Formula  Space group  System  Functional  Remark  Result
β-Ga2O3  C2/m  Tc on Ga's site, on the Ga site with 4 O neighbours at a mean 1.84 Å, net spin 1 μB at charge +3 and 2 μB at charge +2, in a metastable form at charge +2  HSE06  -  (3+/2+) charge transition level above the VBM 1.03 eV; (3+/2+) charge transition level below the CBM 3.17 eV
D019 Al3Y(0001) under a thin melt-quenched TiN layer  -  layer of 44 atoms per nm², mean of 2 samples, 137 Å² surface cell  r²SCAN + Boltzmann transport  this method missed its lab check on pure metals; a learned potential made the layer; so thin a layer can crystallize, which makes the result depend on the cell  surface diffuseness 1 − p (0 = fully specular) 0.720; slope of film resistivity versus inverse thickness per surface, thick-film limit 43.19 μΩ cm nm
bilayer van der Waals heterostructure of SnS$_{2}$ on GaSe in the antiparallel AbbA BaC configuration  -  sites lettered from the bottom, anions in capitals, strained to a common lattice  LDA  not checked against measurements  absolute VBM position (referenced to the vacuum above) -6.070 eV; conduction band edge E$_{c}$ relative to the vacuum level on the upper side -5.521 eV
polar orthorhombic (Pca21) HfO2 with Ni on 3.12% of the cation sites and compensating vacancies on 1.56% of the O sites  -  stress-free, one quasi-random Hf31NiO63 cell  r²SCAN+rVV10  not checked against measurements  computed VBM–CBM gap (counting any defect levels) 2.7 eV
Ga-substituted polar orthorhombic Hf$_{0.5}$Zr$_{0.5}$O$_{2}$ with Ga on 6.25% of cation sites and 1.56% of the O sites vacant to compensate it  -  (111) film at +1% biaxial strain, one quasi-random Hf15Zr15Ga2O63 cell  LDA  not checked against measurements  mean strain-clamped static permittivity, electronic plus ionic 24.7; ε$_{zz}$^S (static, z along the film normal) 25.0; ε$_{∞}$ (mean) 5.26; static dielectric constant along the long a axis at fixed strain 20.7; ε$_{b}$ at fixed strain (static) 25.9; clamped static relative permittivity along the polar axis c 27.4
hydroxylated m-ZrO$_{2}$(-111) slab with 4.5 bridge-bonded OH per nm² of surface  -  Cl atom (bonded to Hf, and to Zr of the surface; one of 2 alike) of intact adsorbed HfCl4, coverage 0.75 per nm²  r²SCAN on r²SCAN+rVV10 geometries  a bond of the surface opens  Bader effective charge of chlorine in the ground state -0.67 e; Bader charge on Cl in the core-hole state, including the charge of the hole 0.03 e; extra electrons in the adsorbate's Bader volumes with the core hole relative to the ground state (overestimate of charge transfer) 0.17; highest minus lowest initial-state Cl 2p3/2 core-level shift (CLS) among like atoms 0.08 eV
BaZrO$_{3}$ (perovskite)  -  (001) film at -2% biaxial strain, space group I4/mcm  DD-PBE0 on r²SCAN+rVV10 geometries  not checked against measurements  computed VBM–CBM gap 5.2 eV
gaseous RhOF⁻  -  anion of: fluorooxorhodium  ωB97M-V//ωB97X-D3(BJ)  -  spin multiplicity of the lowest electronic state 4
cubic Cu  Fm-3m  F_Cu-O_i pair, 108-site supercell, 2.73 Å apart, sharing 2 host neighbours, O beside 6 Cu  r2SCAN  not checked against measurements; the interaction reaches far, so further shells and periodic images may matter  pair binding energy (positive when binding is favorable) 0.368 eV
SiCl$_{4}$(ads) on bare α-phase Al$_{2}$O$_{3}$(0001)  -  coverage 0.73 per nm², intact  rev-vdW-DF2//r²SCAN+rVV10  not checked against measurements; at best metastable, as a reacted form is lower in r2SCAN+rVV10  E$_{slab}$+ads − E$_{slab}$ − E$_{ads}$,free -0.61 eV
sphalerite-structure AlN:(Ca,Si) with 8.33 at.% Ca and 8.33 at.% Si relative to all cations  -  stress-free, one quasi-random Al40Ca4Si4N48 cell  r²SCAN+rVV10  the same calculation in HSE06 missed its lab check  computed VBM–CBM gap (counting any defect levels) 2.7 eV
gaseous GeHMe3  -  name: trimethylgermane  PBE0-D3(BJ)//ωB97X-D3(BJ)  not checked against measurements  ionization energy without geometry relaxation 10.17 eV; adiabatic ionization potential 9.17 eV
gaseous SiF(NH2)2  -  name: diamidofluorosilicon  PBE0-D3(BJ)//ωB97X-D3(BJ)  not checked against measurements  ionization energy without geometry relaxation 8.05 eV; adiabatic ionization potential 6.42 eV; EA_v 0.40 eV; AEA 0.99 eV; first VDE of the corresponding monoanion 2.02 eV
Si(100)-(2×1):Cl with one Cl on each dimer atom  -  etch step Cl2(g) → Cl (held as an anion, near the surface but with no covalent bond to it) + Cl (on a further Si and a further Si), with the surface's Si-Si parted (the first reaction of Cl2 near the Si-Si back bond of (*Si)SiCl3; once the site has reacted with 2 Cl2), 1.18 nm² cell  r²SCAN+rVV10  not checked against measurements; includes the strain of a crowded layer  ΔE$_{ads}$ before reaction (negative if bound) -0.19 eV; reaction energy ΔE$_{r}$ from the isolated reactants to the product 0.37 eV
amorphous silicon oxyfluoride (SiOF) whose F atomic fraction is 7% (represented by Si$_{36}$F$_{8}$O$_{68}$)  -  reaction Si-O + H2 → Si-H + H-O of one molecule with one Si-O bond, at one 1.62 Å bond picked for a low transition state, with the attacked Si bonded to 1 F and 3 O, and the leaving O to 2 Si at an angle of 135° to the bond, before the molecule comes  r²SCAN+rVV10  the glass is a bond-switching model  Bader effective charge of the Si being attacked 3.28 e; q$_{Bader}$(leaving O) -1.63 e
antipolar Pbca phase of HfO$_{2}$ with Co substituted on 3.12% of the cation sites and 1.56% of the O sites vacant for charge compensation  -  stress-free, one quasi-random Hf31CoO63 cell  LDA  not checked against measurements  smallest pseudocubic lattice constant 4.944 Å; pseudocubic lattice parameter b$_{pc}$, with a$_{pc}$ ≤ b$_{pc}$ ≤ c$_{pc}$ 5.008 Å; longest edge of the pseudocubic cell 5.170 Å
aqueous cleavage of the Si-Si bond of SiH(OH)-SiH2 in the ring SiH(OH)(SiH2)4 (a cluster model of amorphous silicon) by water  -  3 further explicit waters, in pure water, direct path with no adduct  LC-ωPBE-D3(BJ)/SMD//B3LYP-D4  this method missed its lab check  relative Gibbs energy of the pre-reactive complex (25 °C, separated reactants as zero) 11.0 kJ mol⁻¹; first-step activation free energy measured from the separated reactants (Si–O formation with Si–Si scission and H transfer, 25 °C) 100.3 kJ mol⁻¹; relative Gibbs energy ΔG of the intermediate (bond cleaved, incoming group bound to the central atom, 25 °C, separated reactants as zero) 76.6 kJ mol⁻¹; TS2 free energy vs. free reactants (2 H transfers, 25 °C) 78.9 kJ mol⁻¹; relative Gibbs energy of the post-reaction complex (25 °C, separated reactants as zero) -79.9 kJ mol⁻¹
Mg and Si co-doped wurtzite AlN (4.17% and 4.17% of cation sites, respectively)  -  stress-free, one quasi-random Al44Mg2Si2N48 cell  HSE06  -  longitudinal acoustic velocity along c (open circuit) 11.10 km/s
isolated neutral Ca–Xe atom pair  -  lowest electronic state found, the interaction energy over the bare nuclei's repulsion  scalar-relativistic r²SCAN  not checked against measurements  screening function Φ(R = 3.25 Å) 5.82e-05; screening function Φ(R = 3.5 Å) 3.89e-05; screening function Φ(R = 3.75 Å) 2.57e-05; screening function Φ(R = 4 Å) 1.61e-05; screening function Φ(R = 4.4 Å) 5.87e-06
Mo(C6H6)2 adsorbed on amorphous Si2N2O with 1.7 NH2, 3.4 OH and 3.4 NH per nm²  -  coverage 0.85 per nm², intact  RPBE-D3//r²SCAN+rVV10  not checked against measurements; one small patch, and a learned potential made the glass; the surface is metastable, as it has a lower form  E$_{slab}$+ads − E$_{slab}$ − E$_{ads}$,free -0.77 eV
reaction H$_{3}$PO$_{4}$ + Si(OSiH$_{3}$)$_{4}$ → Si(OSiH$_{3}$)$_{3}$(OP(O)(OH)$_{2}$) + SiH$_{3}$(OH) in aqueous solution  -  undissociated molecules at 1 mol/L in pure water, no explicit solvent  r²SCAN-D4/SMD//B3LYP-D4  checked against only a few measurements  Gibbs free energy of reaction at 25 °C 16.3 kJ mol⁻¹
diamond-cubic Ge  Fd-3m  Ta interstitial defect, with the pure elements as reservoirs  HSE06  an unsure finite-size correction; a lower state may be missing; a hybrid suits this metal reservoir poorly; not checked against measurements  defect formation enthalpy with the Fermi energy at midgap 4.21 eV; equilibrium charge state for a mid-gap Fermi level 1 e; defect formation energy at the valence band maximum (q = +2) 3.63 eV; defect formation energy at the valence band maximum (q = +1) 3.83 eV; defect formation energy at the valence band maximum (q = 0) 4.40 eV
AlH$_{3}$Cl adsorbed on IrAl(110) exposing both Al and Ir atoms  -  -  rev-vdW-DF2  this method missed its lab check; a bond is so stretched that an adsorbate may be little more than its pieces  formation energy relative to Al(s), HCl(g) and H$_{2}$(g) -3.79 eV
the aqueous cleavage of the Si-Ge bond of SiH2(GeH3)-GeH3 (a cluster model of SiGe) by NH3  -  3 further explicit waters, etchant at 1 mol/L, direct path with no adduct  ωB97M-V/C-PCM//B3LYP-D4  this method missed its lab check; the change with temperature is unreliable; ωB97M-V's barriers for Ge and SiGe are far above those from measured etch rates  lg(k/s⁻¹) per bond from Eyring theory at 80 °C and c(etchant) = 1 mol/L -7.9
process e⁻ + AlH$_{2}$(NH$_{2}$) → AlH$_{2}$⁻ + NH$_{2}$ (DEA, gas phase)  -  -  B2GP-PLYP-D3(BJ)//ωB97X-D3(BJ)  not checked against measurements  thermochemical reaction threshold ΔE(0 K) 3.70 eV
Ta on Ti's site in amorphous TiN  -  mean over sites  r2SCAN  not checked against measurements; a learned potential made the glass  formation energy of the substitutional atom, bulk Ta and Ti references 1.09 eV
dissociative ionization of gaseous CF$_{3}$OH by electron impact to give CF$_{3}$ + OH⁺ + 2 e⁻  -  parent molecule: trifluoromethanol  PBE0-D3(BJ)//ωB97X-D3(BJ)  -  thermochemical reaction threshold ΔE(0 K) 17.67 eV
isolated Co adatom on Ru(0001) under 3% biaxial compressive strain  -  -  PBEsol  not checked against measurements  lowest hopping diffusion barrier 0.258 eV
reaction [TaOF$_{3}$(OH)(H$_{2}$O)]⁻(aq) ⇌ [TaOF$_{3}$(OH)$_{2}$]²⁻(aq) + H⁺(aq)  -  -  ωB97M-V/SMD//B3LYP-D4 with 12 explicit outer waters plus a DLPNO-CCSD(T) correction found without them  the same calculation in ωB97M-V/SMD missed its lab check; the method's mean absolute error on like measurements is 1.9 log units  pK_a at 25 °C 10.6
In$_{2}$O$_{3}$(111) (bixbyite, hydroxylated, 3.4 bridging OH/nm²)  -  band of the O-H stretch of OH bonded to three In (one mode per cell) at the reacting site after the step O-H* + MoO2Cl2 → O-MoO2Cl* + HCl, 1.8 nm² cell  PBEsol  the product may have lower forms  mean bond distance of the stretching bonds 0.974 Å
surface reaction TiI$_{2}$* → TiI* + I* on the Al-terminated γ-TiAl(110) surface  -  -  harmonic transition-state theory on optB88-vdW//rev-vdW-DF2  the same calculation in rev-vdW-DF2 missed its lab check on barriers  log10 of the forward rate coefficient in s⁻¹ at 200 °C 4.6; log10 of the forward rate coefficient in s⁻¹ at 300 °C 6.0; log10 of the forward rate coefficient in s⁻¹ at 400 °C 6.9; 300 °C reverse rate constant per site at unit coverages, log10(k/s⁻¹) 11.3
cubic rhodium silicide RhSi  P2$_{1}$3  unsupported nanowire of diameter 0.59 nm with its axis along [100], made, 10 atoms per repeat, as Rh5Si5  r2SCAN  partly reconstructed from the ideal cut  electronic density of states at the Fermi energy, N(E$_{F}$) 0.0931 states/(eV atom)